Calculated properties

[transition-state theory on HSE06-D3(BJ)//r2SCAN+rVV10] noncrystalline SiO2 surface with 4.1 OH per 100 Å², etch step (*O)2SiF2 + SF4(g) → (*O)SiF3 + *OSF3 (SF4 breaking the Si-O back bond; once the site has reacted with 1 HF), attack on the 1.61 Å bond of the Si with pre-reaction bonds to F (1.57, 1.58 Å) and O (1.59, 1.61 Å), in a cell of 1.45 nm² (remark: r2SCAN+rVV10 missed its lab check on barriers; a higher saddle may lie on the way; a lower path may exist; one patch of a glass that a learned potential made; one site of one small amorphous model; the surface is metastable, as it has a lower form): common logarithm of the rate in s⁻¹ per empty site for crossing the barrier from the gas at 1 Torr and 25 °C = -4.8, common logarithm of the rate in s⁻¹ per empty site for crossing the barrier from the gas at 1 Torr and 250 °C = -2.6, common logarithm of the rate in s⁻¹ per empty site for crossing the barrier from the gas at 1 Torr and 600 °C = -1.2, log base 10 of the per-second reaction rate constant of the adsorbed species at 25 °C = -2.7, log base 10 of the per-second reaction rate constant of the adsorbed species at 250 °C = 3.2, log base 10 of the per-second reaction rate constant of the adsorbed species at 600 °C = 6.4
[transition-state theory on RPBE//r2SCAN+rVV10] H/Si(110) surface, H-covered everywhere but the reaction site, reaction C2H2(g) → C2H2* (addition to dangling bonds; one C atom bonds to each site) at two top atoms that face each other across a trough (bare Si and bare Si), lateral cell area of 1.25 nm² (remark: r2SCAN+rVV10 missed its lab check on barriers): lg(r/s⁻¹) per free surface site, gas → TS, 1 Torr, 400 °C = 2.3, lg(r/s⁻¹) per free surface site, gas → TS, 1 Torr, 600 °C = 2.8, lg(r/s⁻¹) per free surface site, gas → TS, 1 Torr, 800 °C = 3.2, lg(r/s⁻¹) per free surface site, gas → TS, 1 Torr, 1000 °C = 3.5
[transition-state theory on ωB97M-V//r2SCAN+rVV10] β-ZrF4 (100) facet, ligand transfer F* + HBr → Br* + HF, which hands Br to a top Zr atom (originally bonded to 6 F), A = 1.54 nm² per surface cell (remark: r2SCAN+rVV10 missed its lab check on barriers; a barrierless path may exist; the products lie above the transition state): log10 of the pseudo-first-order rate constant in s⁻¹ per free site, from the gas at 1 Torr and 150 °C = 0.6, log10 of the pseudo-first-order rate constant in s⁻¹ per free site, from the gas at 1 Torr and 250 °C = 0.8, log10 of the pseudo-first-order rate constant in s⁻¹ per free site, from the gas at 1 Torr and 350 °C = 1.1, log10 of the kinetic constant in s⁻¹ for the adsorbed molecule passing over the barrier at 150 °C = 4.9, log10 of the kinetic constant in s⁻¹ for the adsorbed molecule passing over the barrier at 250 °C = 6.4, log10 of the kinetic constant in s⁻¹ for the adsorbed molecule passing over the barrier at 350 °C = 7.4
[transition-state theory on RPBE//r2SCAN+rVV10] clean In0.5Ga0.5As(110) surface, etch step *AsH + HF(g) → F (on 1 Ga) + *AsH-H (HF splitting its H-F bond; once the site has reacted with 1 HF), 1.46 nm² slab model (remark: not checked against measurements; a lower path may exist; the alloy is an ordered stand-in): common logarithm of the rate in s⁻¹ per empty site for crossing the barrier from the gas at 1 Torr and 250 °C = -2.7, common logarithm of the rate in s⁻¹ per empty site for crossing the barrier from the gas at 1 Torr and 600 °C = 0.1, log base 10 of the per-second reaction rate constant of the adsorbed species at 25 °C = -6.9, log base 10 of the per-second reaction rate constant of the adsorbed species at 250 °C = 2.4, log base 10 of the per-second reaction rate constant of the adsorbed species at 600 °C = 7.5
[transition-state theory on HSE06-D3(BJ)//r2SCAN+rVV10 with a ωB97M-V cluster correction] Ge(111) with a monolayer of H (one on each outermost Ge atom), etch step (*Ge)Ge(OH)3 + H2O(g) → *GeH + Ge(OH)4(g) (H2O breaking the last Ge-Ge back bond; once the site has reacted with 2 H2O), 1.25 nm² slab model (remark: r2SCAN+rVV10 missed its lab check on barriers): common logarithm of the rate in s⁻¹ per empty site for crossing the barrier from the gas at 1 Torr and 25 °C = -20.4, common logarithm of the rate in s⁻¹ per empty site for crossing the barrier from the gas at 1 Torr and 250 °C = -10.9, common logarithm of the rate in s⁻¹ per empty site for crossing the barrier from the gas at 1 Torr and 600 °C = -5.8, log base 10 of the per-second reaction rate constant of the adsorbed species at 25 °C = -16.6, log base 10 of the per-second reaction rate constant of the adsorbed species at 250 °C = -4.4, log base 10 of the per-second reaction rate constant of the adsorbed species at 600 °C = 2.0
[transition-state theory on RPBE//r2SCAN+rVV10] H-terminated In0.5Ga0.5P(001)-(2×2), reaction SiH4(g) + H* → SiH3* + H2(g) (exchange with a surface group; the molecule's H atom bonds to the surface group's H atom, and the rest of the molecule stays on the surface) at a surface P atom, one H atom per surface dimer, 1.28 nm² supercell (remark: not checked against measurements; one random arrangement of the alloy): lg(r/s⁻¹) per free surface site, gas → TS, 1 Torr, 400 °C = -7.0, lg(r/s⁻¹) per free surface site, gas → TS, 1 Torr, 550 °C = -5.1, lg(r/s⁻¹) per free surface site, gas → TS, 1 Torr, 700 °C = -3.7
[transition-state theory on r2SCAN+rVV10] InN (10-10) surface, otherwise clean, reaction H2(g) + CH3* → H* + CH4(g) (exchange with a surface group; the molecule's H atom bonds to the surface group's C atom, and the rest of the molecule stays on the surface) at a surface In atom, H on an adjacent N, 1.61 nm² surface cell (remark: not checked against measurements): lg(r/s⁻¹) per free surface site, gas → TS, 1 Torr, 400 °C = -3.6, lg(r/s⁻¹) per free surface site, gas → TS, 1 Torr, 550 °C = -2.4, lg(r/s⁻¹) per free surface site, gas → TS, 1 Torr, 700 °C = -1.5
[transition-state theory on RPBE//r2SCAN+rVV10] clean InP(110), reaction Zn(CH3)2(g) → ZnCH3* + CH3* (dissociative adsorption; ZnCH3 goes to the P atom and CH3 to the In atom) at two top atoms that face each other across a trough (bare In and bare P), 1.47 nm² cell (remark: r2SCAN+rVV10 missed its lab check on barriers): lg(r/s⁻¹) per free surface site, gas → TS, 1 Torr, 550 °C = 0.5, lg(r/s⁻¹) per free surface site, gas → TS, 1 Torr, 700 °C = 0.8
[transition-state theory on rev-vdW-DF2//r2SCAN+rVV10] bare GaAs(111)A-(2×2), reaction H2S(g) → SH* + H* (dissociative adsorption; SH goes to the Ga atom and H to the As atom) at two bonded surface atoms (bare Ga and bare As), lateral cell area of 1.66 nm² (remark: r2SCAN+rVV10 missed its lab check on barriers): lg(r/s⁻¹) per free surface site, gas → TS, 1 Torr, 400 °C = 0.0, lg(r/s⁻¹) per free surface site, gas → TS, 1 Torr, 550 °C = 0.5, lg(r/s⁻¹) per free surface site, gas → TS, 1 Torr, 700 °C = 0.9, log10[k(400 °C)/s⁻¹], starting from the adsorbed state = 7.5, log10[k(550 °C)/s⁻¹], starting from the adsorbed state = 8.2, log10[k(700 °C)/s⁻¹], starting from the adsorbed state = 8.8
[transition-state theory on RPBE//r2SCAN+rVV10] Ge(001)-(2×1) with all other surface sites capped by H, reaction Si2H6(g) → SiH3* + SiH3* (dissociative adsorption; SiH3 goes to the Ge atom and SiH3 to the Sn atom) at neighbouring atoms of two dimers in one row (bare Ge and bare Sn), lateral cell area of 2.56 nm² (remark: r2SCAN+rVV10 missed its lab check on barriers; a lower path may exist): lg(r/s⁻¹) per free surface site, gas → TS, 1 Torr, 300 °C = -8.1, lg(r/s⁻¹) per free surface site, gas → TS, 1 Torr, 400 °C = -6.7, lg(r/s⁻¹) per free surface site, gas → TS, 1 Torr, 500 °C = -5.7
[transition-state theory on HSE06-D3(BJ)//r2SCAN+rVV10] β-phase Si3N4 (0001) surface functionalized with fluorine at 6.0 atoms/nm² and NH at 6.0 groups/nm², etch step (*N)2SiF2 + HCl(g) → (*N)SiClF2 + *NH (HCl breaking the Si-N back bond; once the site has reacted with 1 HF; the site also has a dative bond to *NH2), 1.50 nm² slab model (remark: r2SCAN+rVV10 missed its lab check on barriers): common logarithm of the rate in s⁻¹ per empty site for crossing the barrier from the gas at 1 Torr and 25 °C = -31.1, common logarithm of the rate in s⁻¹ per empty site for crossing the barrier from the gas at 1 Torr and 250 °C = -17.0, common logarithm of the rate in s⁻¹ per empty site for crossing the barrier from the gas at 1 Torr and 600 °C = -9.4, log base 10 of the per-second reaction rate constant of the adsorbed species at 25 °C = -26.9, log base 10 of the per-second reaction rate constant of the adsorbed species at 250 °C = -10.6, log base 10 of the per-second reaction rate constant of the adsorbed species at 600 °C = -2.0
[transition-state theory on HSE06-D3(BJ)//r2SCAN+rVV10] H-covered GaN(000-1), reaction GaCl(g) + H* → GaHCl* (insertion in a surface bond) at a surface N atom, H on three top atoms in four, 1.05 nm² cell (remark: not checked against measurements): lg(r/s⁻¹) per free surface site, gas → TS, 1 Torr, 700 °C = 1.5, lg(r/s⁻¹) per free surface site, gas → TS, 1 Torr, 900 °C = 1.8, lg(r/s⁻¹) per free surface site, gas → TS, 1 Torr, 1100 °C = 2.0, log10[k(700 °C)/s⁻¹], starting from the adsorbed state = 3.6, log10[k(900 °C)/s⁻¹], starting from the adsorbed state = 5.2, log10[k(1100 °C)/s⁻¹], starting from the adsorbed state = 6.3
[transition-state theory on rev-vdW-DF2//r2SCAN+rVV10] Cl/Si0.5Ge0.5(100)-(2×1) at a coverage of one Cl on each dimer atom, etch step (*Ge)2SiCl2 + Cl2(g) → (*Ge)SiCl3 + *GeCl (Cl2 breaking the Si-Ge back bond; once the site has reacted with 1 Cl2), attack on the 2.43 Å bond of the Si with pre-reaction bonds to Cl (2.03, 2.09 Å) and Ge (2.37, 2.43 Å), in a cell of 1.22 nm² (remark: r2SCAN+rVV10 missed its lab check on barriers; a lower path may exist; includes the strain of a crowded layer; one random arrangement of the alloy): common logarithm of the rate in s⁻¹ per empty site for crossing the barrier from the gas at 1 Torr and 25 °C = -1.6, common logarithm of the rate in s⁻¹ per empty site for crossing the barrier from the gas at 1 Torr and 250 °C = 0.0, common logarithm of the rate in s⁻¹ per empty site for crossing the barrier from the gas at 1 Torr and 600 °C = 1.0, log base 10 of the per-second reaction rate constant of the adsorbed species at 25 °C = 4.9, log base 10 of the per-second reaction rate constant of the adsorbed species at 250 °C = 7.9
[transition-state theory on r2SCAN+rVV10] bare Ni(111) surface, etch step SF6(g) → 3 F (each on 1 Ni) + SF3 (near the surface, with no covalent bond to it), where the SF3 is held as a cation (SF6 breaking its S-F bond), A = 0.83 nm² per surface cell (remark: not checked against measurements): log10 of the pseudo-first-order rate constant in s⁻¹ per free site, from the gas at 1 Torr and 25 °C = 3.0, log10 of the pseudo-first-order rate constant in s⁻¹ per free site, from the gas at 1 Torr and 250 °C = 3.4, log10 of the pseudo-first-order rate constant in s⁻¹ per free site, from the gas at 1 Torr and 600 °C = 3.9, log10 of the kinetic constant in s⁻¹ for the adsorbed molecule passing over the barrier at 25 °C = 9.0, log10 of the kinetic constant in s⁻¹ for the adsorbed molecule passing over the barrier at 250 °C = 11.0, log10 of the kinetic constant in s⁻¹ for the adsorbed molecule passing over the barrier at 600 °C = 12.1
[transition-state theory on rev-vdW-DF2//r2SCAN+rVV10] bare TiO2 anatase (001), etch step NF3(g) → 2 F (each on 1 Ti) + NF (on 1 O), with the surface's Ti-O and Ti-O parted (NF3 breaking its N-F bond), A = 1.28 nm² per surface cell (remark: not checked against measurements; the surface is metastable, as it has a lower form): log10 of the pseudo-first-order rate constant in s⁻¹ per free site, from the gas at 1 Torr and 25 °C = 0.7, log10 of the pseudo-first-order rate constant in s⁻¹ per free site, from the gas at 1 Torr and 250 °C = 0.9, log10 of the pseudo-first-order rate constant in s⁻¹ per free site, from the gas at 1 Torr and 600 °C = 1.2, log10 of the kinetic constant in s⁻¹ for the adsorbed molecule passing over the barrier at 25 °C = 8.8, log10 of the kinetic constant in s⁻¹ for the adsorbed molecule passing over the barrier at 250 °C = 10.1
[transition-state theory on HSE06-D3(BJ)//r2SCAN+rVV10] hydroxylated m-HfO2(001) slab carrying 7.6 bridging OH groups per square nanometre, reaction O-TaCl4* + H2O → O-TaCl3(OH)* + HCl (co-reactant's ligand exchange; following O-H* + TaCl5 → O-TaCl4* + HCl; the grafted Ta is bonded to two O of the surface), lateral cell size 1.06 nm² (remark: r2SCAN+rVV10 missed its lab check on barriers; a higher saddle may lie on the way; the barrier may be largely the molecule's release from another site; the products lie above the transition state): log_10 r for barrier crossing from the gas phase (r in s⁻¹ per unoccupied site, p = 1 Torr, T = 300 °C) = 2.9, log_10 r for barrier crossing from the gas phase (r in s⁻¹ per unoccupied site, p = 1 Torr, T = 400 °C) = 3.0, base-10 log of the elementary-step rate constant, in s⁻¹, from the adsorbed initial state at 100 °C = -1.3, base-10 log of the elementary-step rate constant, in s⁻¹, from the adsorbed initial state at 200 °C = 2.0, base-10 log of the elementary-step rate constant, in s⁻¹, from the adsorbed initial state at 300 °C = 4.2, base-10 log of the elementary-step rate constant, in s⁻¹, from the adsorbed initial state at 400 °C = 5.7
[transition-state theory on RPBE//r2SCAN+rVV10] AlOF (amorphous), ligand transfer F* + Zn(CH3)2 → CH3* + ZnF(CH3), which hands CH3 to a top Al atom (originally bonded to 4 F and 2 O), A = 1.39 nm² per surface cell (remark: r2SCAN+rVV10 missed its lab check on barriers; a higher saddle may lie on the way; a lower path may exist; one site of one small amorphous model; the barrier may be largely the molecule's release from another site; the starting site has a lower form): log10 of the pseudo-first-order rate constant in s⁻¹ per free site, from the gas at 1 Torr and 150 °C = -21.0, log10 of the pseudo-first-order rate constant in s⁻¹ per free site, from the gas at 1 Torr and 250 °C = -16.9, log10 of the pseudo-first-order rate constant in s⁻¹ per free site, from the gas at 1 Torr and 350 °C = -14.1
[transition-state theory on rev-vdW-DF2//r2SCAN+rVV10] fluorinated wurtzite ZnO(10-10), with 11.9 F per nm², ligand transfer F* + CH3COCl → Cl* + CH3COF, which hands Cl to a top Zn atom (originally bonded to 4 F and 1 O), 1.34 nm² cell (remark: r2SCAN+rVV10 missed its lab check on barriers; a higher saddle may lie on the way; the barrier may be largely the molecule's release from another site; the surface is metastable, as it has a lower form): log10 of the pseudo-first-order rate constant in s⁻¹ per free site, from the gas at 1 Torr and 150 °C = 2.5, log10 of the pseudo-first-order rate constant in s⁻¹ per free site, from the gas at 1 Torr and 250 °C = 2.2, log10 of the pseudo-first-order rate constant in s⁻¹ per free site, from the gas at 1 Torr and 350 °C = 2.0
[transition-state theory on RPBE//r2SCAN+rVV10] bare NiO(100), etch step CCl4(g) → CCl3 (on 2 Ni) + Cl (on 1 Ni), where the CCl3 is held only through its Cl, with no bond from its C to the surface (CCl4 breaking its C-Cl bond), 1.38 nm² cell (remark: not checked against measurements; a spin crossing wasn't calculated; no Hubbard U): log10 of the pseudo-first-order rate constant in s⁻¹ per free site, from the gas at 1 Torr and 25 °C = -11.7, log10 of the pseudo-first-order rate constant in s⁻¹ per free site, from the gas at 1 Torr and 250 °C = -5.6, log10 of the pseudo-first-order rate constant in s⁻¹ per free site, from the gas at 1 Torr and 600 °C = -2.2
[transition-state theory on HSE06-D3(BJ)//r2SCAN+rVV10] clean β2(2×4)-reconstructed InAs(001), reaction H2S(g) → SH* + H* (dissociative adsorption) at the two atoms of one dimer (bare As and bare As), one of the top dimers, in-plane cell area 2.96 nm² (remark: r2SCAN+rVV10 missed its lab check on barriers; the saddle may be that of another motion): lg(r/s⁻¹) per free surface site, gas → TS, 1 Torr, 400 °C = -2.5, lg(r/s⁻¹) per free surface site, gas → TS, 1 Torr, 550 °C = -1.6, lg(r/s⁻¹) per free surface site, gas → TS, 1 Torr, 700 °C = -0.9, log10 of the rate coefficient in s⁻¹ for the barrier crossing out of an intermediate at 400 °C = 0.8, log10 of the rate coefficient in s⁻¹ for the barrier crossing out of an intermediate at 550 °C = 2.9, log10 of the rate coefficient in s⁻¹ for the barrier crossing out of an intermediate at 700 °C = 4.3
[transition-state theory on ωB97M-V//r2SCAN+rVV10] 5-fold site of α-AlF3(01-12), ligand transfer F* + SiCl4 → Cl* + SiFCl3, which hands Cl to a top Al atom (originally bonded to 5 F; already with 1 Cl in place of as many F), A = 1.92 nm² per surface cell (remark: r2SCAN+rVV10 missed its lab check on barriers; other bonds change too; the barrier may be largely the molecule's release from another site): log10 of the pseudo-first-order rate constant in s⁻¹ per free site, from the gas at 1 Torr and 150 °C = 2.0, log10 of the pseudo-first-order rate constant in s⁻¹ per free site, from the gas at 1 Torr and 250 °C = 1.7, log10 of the pseudo-first-order rate constant in s⁻¹ per free site, from the gas at 1 Torr and 350 °C = 1.5, log10 of the kinetic constant in s⁻¹ for the adsorbed molecule passing over the barrier at 150 °C = 6.2, log10 of the kinetic constant in s⁻¹ for the adsorbed molecule passing over the barrier at 250 °C = 7.2, log10 of the kinetic constant in s⁻¹ for the adsorbed molecule passing over the barrier at 350 °C = 8.0
[transition-state theory on HSE06-D3(BJ)//r2SCAN+rVV10 with a CCSD(T) cluster correction] 1 ML H on diamond(111), i.e. one H atom per top-layer C atom, etch step (*C)3CH + HF(g) → (*C)3CF + H2(g) (HF replacing H), 0.88 nm² slab model (remark: r2SCAN+rVV10 missed its lab check on barriers): common logarithm of the rate in s⁻¹ per empty site for crossing the barrier from the gas at 1 Torr and 25 °C = -61.5, common logarithm of the rate in s⁻¹ per empty site for crossing the barrier from the gas at 1 Torr and 250 °C = -33.3, common logarithm of the rate in s⁻¹ per empty site for crossing the barrier from the gas at 1 Torr and 600 °C = -18.1
[transition-state theory on r2SCAN+rVV10] hydroxylated rutile SnO2(110) (4.7 terminal OH nm⁻², 4.7 bridging OH nm⁻²), reaction O-InCl2* + H2O → O-InCl(OH)* + HCl (co-reactant's ligand exchange; following O-H* + InCl3 → O-InCl2* + HCl; the grafted In is bonded to one O and one OH of the surface), lateral cell area of 1.29 nm² (remark: this method missed its lab check on barriers; sensitive to the slab's thickness; the products lie above the transition state): lg(r/s⁻¹) per free surface site, gas → TS, 1 Torr, 200 °C = 1.0, lg(r/s⁻¹) per free surface site, gas → TS, 1 Torr, 300 °C = 1.1, lg(r/s⁻¹) per free surface site, gas → TS, 1 Torr, 400 °C = 1.2, log10[k(100 °C)/s⁻¹], starting from the adsorbed state = -1.3, log10[k(200 °C)/s⁻¹], starting from the adsorbed state = 1.6, log10[k(300 °C)/s⁻¹], starting from the adsorbed state = 3.5
[transition-state theory on rev-vdW-DF2//r2SCAN+rVV10] chlorinated α-Al2O3(0001) surface: 5.1 terminal Cl per nm², 5.1 bridging OH per nm², reaction O-H* + Si2Cl6 → O-Si(SiCl3)Cl2* + HCl (first ligand exchange; SiCl3 = trichlorosilyl), lateral cell size 1.37 nm² (remark: r2SCAN+rVV10 missed its lab check on barriers): log_10 r for barrier crossing from the gas phase (r in s⁻¹ per unoccupied site, p = 1 Torr, T = 100 °C) = -34.6, log_10 r for barrier crossing from the gas phase (r in s⁻¹ per unoccupied site, p = 1 Torr, T = 200 °C) = -27.4, log_10 r for barrier crossing from the gas phase (r in s⁻¹ per unoccupied site, p = 1 Torr, T = 300 °C) = -22.7, log_10 r for barrier crossing from the gas phase (r in s⁻¹ per unoccupied site, p = 1 Torr, T = 400 °C) = -19.4, base-10 log of the elementary-step rate constant, in s⁻¹, from the adsorbed initial state at 100 °C = -25.3, base-10 log of the elementary-step rate constant, in s⁻¹, from the adsorbed initial state at 200 °C = -17.5
[transition-state theory on rev-vdW-DF2//r2SCAN+rVV10] clean GaSb (110), reaction PH3(g) → PH2* + H* (dissociative adsorption; PH2 goes to the Ga atom and H to the Sb atom) at two bonded surface atoms (bare Ga and bare Sb), lateral cell area of 1.58 nm² (remark: r2SCAN+rVV10 missed its lab check on barriers): lg(r/s⁻¹) per free surface site, gas → TS, 1 Torr, 400 °C = -2.3, lg(r/s⁻¹) per free surface site, gas → TS, 1 Torr, 550 °C = -1.3, lg(r/s⁻¹) per free surface site, gas → TS, 1 Torr, 700 °C = -0.6, log10[k(400 °C)/s⁻¹], starting from the adsorbed state = 3.6, log10[k(550 °C)/s⁻¹], starting from the adsorbed state = 5.3, log10[k(700 °C)/s⁻¹], starting from the adsorbed state = 6.5
[transition-state theory on RPBE//r2SCAN+rVV10] H-terminated AlN(0001)-(2×2) with N adatoms, reaction GeH4(g) + H* → GeH3* + H2(g) (exchange with a surface group; the molecule's H atom bonds to the surface group's H atom, and the rest of the molecule stays on the surface) at a surface N adatom, lateral cell area of 1.00 nm² (remark: not checked against measurements): lg(r/s⁻¹) per free surface site, gas → TS, 1 Torr, 1100 °C = -8.1, lg(r/s⁻¹) per free surface site, gas → TS, 1 Torr, 1350 °C = -6.3, lg(r/s⁻¹) per free surface site, gas → TS, 1 Torr, 1600 °C = -5.0
[transition-state theory on HSE06-D3(BJ)//r2SCAN+rVV10] H-terminated 4H-SiC(0001) (one H per surface Si atom), etch step (*C)3Si• + SF6(g) → (*C)3SiF + SF5(g) (the dangling bond taking F from SF6), 0.98 nm² slab model (remark: this method missed its lab check on barriers; on the hexagonally stacked one of this polytype's two terraces; semilocal DFT tends to lower or remove radicals' barriers): common logarithm of the rate in s⁻¹ per empty site for crossing the barrier from the gas at 1 Torr and 25 °C = 0.3, common logarithm of the rate in s⁻¹ per empty site for crossing the barrier from the gas at 1 Torr and 250 °C = 1.7, common logarithm of the rate in s⁻¹ per empty site for crossing the barrier from the gas at 1 Torr and 600 °C = 2.7, log base 10 of the per-second reaction rate constant of the adsorbed species at 25 °C = 8.3, log base 10 of the per-second reaction rate constant of the adsorbed species at 250 °C = 10.5
[transition-state theory on RPBE//r2SCAN+rVV10] β phase of the c(4×4) reconstruction of clean AlAs(001), reaction GaCl3(g) → GaCl2* + Cl* (dissociative adsorption) at the two atoms of one dimer (bare As and bare As), mid-block dimer, 1.28 nm² cell (remark: r2SCAN+rVV10 missed its lab check on barriers): log_10 r for barrier crossing from the gas phase (r in s⁻¹ per unoccupied site, p = 1 Torr, T = 400 °C) = -10.4, log_10 r for barrier crossing from the gas phase (r in s⁻¹ per unoccupied site, p = 1 Torr, T = 550 °C) = -8.1, log_10 r for barrier crossing from the gas phase (r in s⁻¹ per unoccupied site, p = 1 Torr, T = 700 °C) = -6.5
[transition-state theory on rev-vdW-DF2//r2SCAN+rVV10] bare Ag(111), etch step CCl4(g) → CCl3 (on 1 Ag) + Cl (on 3 Ag) (CCl4 breaking its C-Cl bond), 1.15 nm² cell (remark: not checked against measurements): log10 of the pseudo-first-order rate constant in s⁻¹ per free site, from the gas at 1 Torr and 25 °C = 4.4, log10 of the pseudo-first-order rate constant in s⁻¹ per free site, from the gas at 1 Torr and 250 °C = 3.6, log10 of the pseudo-first-order rate constant in s⁻¹ per free site, from the gas at 1 Torr and 600 °C = 3.4, log10 of the kinetic constant in s⁻¹ for the adsorbed molecule passing over the barrier at 25 °C = 9.6, log10 of the kinetic constant in s⁻¹ for the adsorbed molecule passing over the barrier at 250 °C = 11.1, log10 of the kinetic constant in s⁻¹ for the adsorbed molecule passing over the barrier at 600 °C = 11.9